According to MACE-MPA-0 (machine-learned potential), rhombohedral scandium tellurate (Sc$_2$TeO$_6$) (R$\bar{3}$, #148) has a lowest optical phonon at the zone centre (negative if imaginary) of 163.5 cm⁻¹.
According to PET-OMat-S (machine-learned potential), monoclinic TlGa$_2$AlP$_4$ (Pm, #6) has a lowest optical phonon at the zone centre (negative if imaginary) of 41.45 cm⁻¹.
At the DFT-PBEsol level, NiAs2 (C2/c) (+1% uniaxial strain along [001]) shows a lowest optical phonon at the zone centre (negative if imaginary) of 37.86 cm⁻¹.
According to DFT-PBEsol, monoclinic yttrium niobate (YNbO$_4$) (P2/c, #13) ((010) in-plane biaxial strain of +2%) has a lowest optical phonon at the zone centre (negative if imaginary) of 137.1 cm⁻¹, a mean electronic relative permittivity of 4.984 and a long-wavelength refractive index (mean over directions) of 2.232.
According to DFT-PBEsol, cubic Hf$_3$GeO$_8$ (P$\bar{4}$3m, #215) has a lowest optical phonon at the zone centre (negative if imaginary) of 107.7 cm⁻¹, a mean electronic relative permittivity of 5.016, a long-wavelength refractive index (mean over directions) of 2.240 and a birefringence (extraordinary less ordinary index) of 0.000.
According to DFT-PBEsol, trigonal Sn$_3$SeTe$_2$ (P$\bar{3}$m1, #164) ((0001) in-plane biaxial strain of +1.2%) has a lowest optical phonon at the zone centre (negative if imaginary) of 11.35 cm⁻¹.
At the DFT-PBEsol level, rhombohedral Sc$_4$AlN$_5$ (R$\bar{3}$m, #166) shows a lowest optical phonon at the zone centre (negative if imaginary) of 127.4 cm⁻¹.
At the MACE-MPA-0 (machine-learned potential) level, Co2ZrTi2 (I4/mmm) (remark: doubtful: it relaxed to a cell whose proportions differ from the given one's by over 8%) shows a lowest optical phonon at the zone centre (negative if imaginary) of 88.12 cm⁻¹.
At the DFT-PBE level, LiNbO3-type lithium tantalate (uniaxially strained by -1.5% along [11$\bar{2}$0]) shows a lowest optical phonon at the zone centre (negative if imaginary) of 136.4 cm⁻¹.
According to PBE+D3, hexagonal CaGa$_2$P$_2$ (P6$_3$/mmc, #194) ((0001) in-plane biaxial strain of +2.4%) has a lowest optical phonon at the zone centre (negative if imaginary) of 55.55 cm⁻¹.
At the PET-OMat-S (machine-learned potential) level, rhombohedral InGaPSb (R3m, #160) shows a lowest optical phonon at the zone centre (negative if imaginary) of 47.43 cm⁻¹.
At the PBE+D3(BJ) level, trigonal platinum disulfide (PtS$_2$) (P$\bar{3}$m1, #164) (+2% equibiaxial strain in (0001), other strain components zero) shows a lowest optical phonon at the zone centre (negative if imaginary) of 286.0 cm⁻¹.
According to DFT-PBE, cubic Mg$_3$ZnS$_4$ (Pm$\bar{3}$m, #221) has a lowest optical phonon at the zone centre (negative if imaginary) of 45.58 cm⁻¹.
According to BKS (force field), orthorhombic tridymite (silica) (C222$_1$, #20) (uniaxially strained by -0.8% along [100]) has a lowest optical phonon at the zone centre (negative if imaginary) of 41.22 cm⁻¹.
At the MACE-MPA-0 (machine-learned potential) level, Cd2Sn2S3Se (Pm) shows a lowest optical phonon at the zone centre (negative if imaginary) of 45.72 cm⁻¹.
At the DFT-PBEsol level, hexagonal Mg$_2$LaTe$_3$F (P$\bar{6}$m2, #187) shows a lowest optical phonon at the zone centre (negative if imaginary) of 65.52 cm⁻¹ and a mean electronic relative permittivity of 8.717.
In the lab, unstrained AlP (cubic, F-43m) shows an electronic permittivity of 7.4. In the lab, unstrained AlP (zincblende, F-43m) shows a refractive index of 3 (298 K). According to DFT-PBEsol, zincblende aluminum phosphide ((110) in-plane biaxial strain of +0.5%) has a lowest optical phonon at the zone centre (negative if imaginary) of 429.3 cm⁻¹, a mean electronic relative permittivity of 8.333 and a long-wavelength refractive index (mean over directions) of 2.887.
At the DFT (LDA) level, a 2D slab of BiSbTe$_3$ shows a lowest optical phonon at the zone centre (negative if imaginary) of 44.20 cm⁻¹.
According to rVV10, hexagonal TaWS$_4$ (P$\bar{6}$m2, #187) has a lowest optical phonon at the zone centre (negative if imaginary) of 20.92 cm⁻¹.
According to PBE+rVV10L, trigonal Te (P3121) (at 3 GPa) has a lowest optical phonon at the zone centre (negative if imaginary) of 79.76 cm⁻¹.
According to PET-OMat-S+D3(BJ) (machine-learned potential), rhombohedral LuScB$_2$S$_6$ (R$\bar{3}$, #148) has a lowest optical phonon at the zone centre (negative if imaginary) of 39.76 cm⁻¹.
At the SevenNet-0 (machine-learned potential) level, LiBiO2 (R-3m) shows a lowest optical phonon at the zone centre (negative if imaginary) of -169.6 cm⁻¹.
According to PET-MAD-S 1.6 (machine-learned potential), monoclinic TaNb$_3$Si$_3$Ge (Pm, #6) has a lowest optical phonon at the zone centre (negative if imaginary) of 105.6 cm⁻¹.
At the SevenNet-0+D3(BJ) (machine-learned potential) level, orthorhombic Lu$_2$InN$_3$ (Immm, #71) shows a lowest optical phonon at the zone centre (negative if imaginary) of 103.0 cm⁻¹.